DFT results

Calculations on Sr4P2HBr (R-3m, No. 166) with r2SCAN meta-GGA (remark: doubtful) yield a reciprocal of the direction-averaged inverse hole effective mass of 1.050 m0.
With r2SCAN meta-GGA, we obtain for YInN2 (I-42d, No. 122) (remark: doubtful) a reciprocal of the direction-averaged inverse hole effective mass of 2.250 m0.
Calculations on In3Al2GaSb6 (P31m, No. 157) with sX-LDA yield a reciprocal of the direction-averaged inverse hole effective mass of 0.124 m0 and a ΔE_mix vs. P3m1 InGaSb2 and P3m1 InAlSb2 of 0.876 meV/atom.
Calculations on thortveitite-type Co2As2O7 with r2SCAN meta-GGA (remark: doubtful) yield a reciprocal of the direction-averaged inverse hole effective mass of 4.956 m0.
With r2SCAN meta-GGA, we obtain for Mg2LiInSe4 (Cm, No. 8) (remark: doubtful) a reciprocal of the direction-averaged inverse hole effective mass of 0.730 m0.
With r2SCAN meta-GGA, we obtain for CsKCdS2 (P3m1, No. 156) a reciprocal of the direction-averaged inverse hole effective mass of 2.308 m0.
With r2SCAN meta-GGA, we obtain for K5AuBr4 (C2/m, No. 12) a reciprocal of the direction-averaged inverse hole effective mass of 2.885 m0.
With DFT (PBEsol), we obtain for Zn2Si2P3Sb (C2, No. 5) a reciprocal of the direction-averaged inverse hole effective mass of 0.211 m0, a Hill-averaged shear modulus GH of 47.53 GPa, a Young's modulus (Voigt–Reuss–Hill average) of 119.2 GPa, a Poisson's ratio from the Hill-averaged bulk and shear moduli of 0.254 and a longitudinal sound speed in the polycrystalline material of 5.955 km/s.
With DFT (PBEsol), we obtain for ZrIrSb (F-43m) a reciprocal of the direction-averaged inverse hole effective mass of 0.361 m0, a Hill-averaged shear modulus GH of 74.50 GPa, a Young's modulus (Voigt–Reuss–Hill average) of 194.2 GPa, an elastic stiffness c11 of 257.9 GPa and an elastic stiffness c12 of 118.3 GPa.
With DFT (PBEsol), we obtain for Sr2PdPtH8 (C2/m, No. 12) a reciprocal of the direction-averaged inverse hole effective mass of 0.544 m0, a Hill-averaged shear modulus GH of 19.06 GPa, a Young's modulus (Voigt–Reuss–Hill average) of 49.62 GPa, a highest Gamma-point phonon wavenumber of the calculated cell of 2088 1/cm, a ΔE_mix vs. Immm SrPtH4 and Immm SrPdH4 of 0.141 meV/atom and a Poisson's ratio from the Hill-averaged bulk and shear moduli of 0.302.
With DFT (PBEsol), we obtain for Sc3GaAl2N6 (P-3m1, No. 164) a reciprocal of the direction-averaged inverse hole effective mass of 0.650 m0, a Hill-averaged shear modulus GH of 140.0 GPa, a Young's modulus (Voigt–Reuss–Hill average) of 348.8 GPa, an elastic stiffness c11 of 459.4 GPa and an elastic stiffness c12 of 131.3 GPa.
Calculations on B7NP6 (I-4m2) with GFN1-xTB (tight binding) yield a reciprocal of the direction-averaged inverse hole effective mass of 0.297 m0.
With DFT (PBEsol), we obtain for CdHgZn2Te4 (Amm2, No. 38) a reciprocal of the direction-averaged inverse hole effective mass of 0.082 m0, a Hill-averaged shear modulus GH of 18.15 GPa, a Young's modulus (Voigt–Reuss–Hill average) of 48.09 GPa, a Poisson's ratio from the Hill-averaged bulk and shear moduli of 0.325 and a longitudinal sound speed in the polycrystalline material of 3.306 km/s.
With LAK, we obtain for KRbMg2Bi2 (P4mm) (remark: doubtful) a reciprocal of the direction-averaged inverse hole effective mass of 0.422 m0.
Calculations on Hg2SbPO4I2 (Pm, No. 6) with rVV10 yield a reciprocal of the direction-averaged inverse hole effective mass of 3.053 m0 and a highest Gamma-point phonon wavenumber of the calculated cell of 756.1 1/cm.
With vdW-DF-cx, we obtain for Li2CrOBr5 (Cm, No. 8) (remark: doubtful) a reciprocal of the direction-averaged inverse hole effective mass of 3.413 m0.
With r²SCAN+rVV10, we obtain for Sb4TeSe5 (Cm, No. 8) (remark: doubtful: the gap is so narrow that the bands may be inverted) a reciprocal of the direction-averaged inverse hole effective mass of 0.643 m0.
With HSE06 hybrid DFT, we obtain for Ge4S2SeTe (R3m, No. 160) (remark: doubtful: the gap is so narrow that the bands may be inverted) a reciprocal of the direction-averaged inverse hole effective mass of 0.032 m0.
Calculations on PbCdSSe (P3m1, No. 156) with DFT (PBEsol) yield a reciprocal of the direction-averaged inverse hole effective mass of 0.703 m0, a Hill-averaged shear modulus GH of 16.32 GPa, a Young's modulus (Voigt–Reuss–Hill average) of 44.06 GPa, an elastic stiffness c11 of 75.77 GPa and an elastic stiffness c12 of 34.22 GPa.
With HSE06+D3(BJ), we obtain for As2OSe2 (P21) a reciprocal of the direction-averaged inverse hole effective mass of 0.206 m0, a Hill-averaged shear modulus GH of 18.30 GPa, a Young's modulus (Voigt–Reuss–Hill average) of 43.91 GPa, a highest Gamma-point phonon wavenumber of the calculated cell of 768.2 1/cm and a Poisson's ratio from the Hill-averaged bulk and shear moduli of 0.199.
With DFT (PBEsol), we obtain for Cd2Mg4S5O (Cm, No. 8) a reciprocal of the direction-averaged inverse hole effective mass of 0.510 m0, a Hill-averaged shear modulus GH of 18.46 GPa, a Young's modulus (Voigt–Reuss–Hill average) of 50.35 GPa, a highest Gamma-point phonon wavenumber of the calculated cell of 481.9 1/cm, a ΔE_mix vs. P3m1 CdMg2O3 and P3m1 CdMg2S3 of 33.82 meV/atom and a Poisson's ratio from the Hill-averaged bulk and shear moduli of 0.364.
Calculations on K2RbSc3Se6 (Cm, No. 8) with r2SCAN meta-GGA (remark: doubtful) yield a reciprocal of the direction-averaged inverse hole effective mass of 0.491 m0.
Calculations on Na2CdBr4 (Cmmm, No. 65) with PBEsol+D3(BJ) (remark: doubtful) yield a reciprocal of the direction-averaged inverse hole effective mass of 1.555 m0.
With r2SCAN meta-GGA, we obtain for ZnAc2O4 (I4/mmm, No. 139) a reciprocal of the direction-averaged inverse hole effective mass of 0.702 m0.